First-principles data

formula, symmetry, case, theory, result
HfCu4Al, F-43m, -, HSE06, N(E) within ~0.4 eV of E_F 0.364 states/eV per atom
Ta3Si5C8, No. 156, -, SCAN, N(E) within ~0.4 eV of E_F 0.284 states/eV per atom
Cs2TaClBr5, I4mm, -, r2SCAN+D3(BJ)-ATM, N(E) within ~0.4 eV of E_F 0.781 states/eV per atom
BaLaTe2, No. 123, "neutral barium antisite on the lanthanum site (Ba_La), 32-atom supercell", HSE06, N(E) within ~0.4 eV of E_F 0.364 states/eV per atom
orthorhombic ruthenium diboride, -, "gallium substitutional on ruthenium (Ga_Ru), 1 out of 8", r2SCAN-L, N(E) within ~0.4 eV of E_F 0.287 states/eV per atom
CaLaPdAg, No. 6, -, r²SCAN, N(E) within ~0.4 eV of E_F 0.671 states/eV per atom; VRH shear modulus G 18.89 GPa; Hill-averaged Young's modulus 50.71 GPa; ν_H 0.342; longitudinal sound velocity v_l (polycrystalline) 3.548 km s⁻¹; transverse elastic wave velocity in the polycrystal 1.737 km s⁻¹
LaZrNi4Ga2, No. 187, "lead substitutional on gallium (Pb_Ga), 1 out of 8", PBEsol, N(E) within ~0.4 eV of E_F 0.706 states/eV per atom
Zr7As4, No. 2, "phosphorus substitutional on arsenic (P_As) (site 4 of 4), 1 out of 16", PBEsol, N(E) within ~0.4 eV of E_F 0.705 states/eV per atom
Li4Ti4Pt4AlGa3, No. 107, -, r²SCAN, N(E) within ~0.4 eV of E_F 0.424 states/eV per atom
Sc2Ni12P7, No. 174, "neutral phosphorus antisite on the scandium site (P_Sc) (15-fold site), 42-atom supercell", PBEsol, N(E) within ~0.4 eV of E_F 0.514 states/eV per atom
hP12-tungsten diboride, -, "gallium substitutional on boron (Ga_B) (site 2 of 3), 1 out of 32", vdW-DF3-opt1, N(E) within ~0.4 eV of E_F 0.285 states/eV per atom
HfMoSi, No. 62, -, TM, N(E) within ~0.4 eV of E_F 0.446 states/eV per atom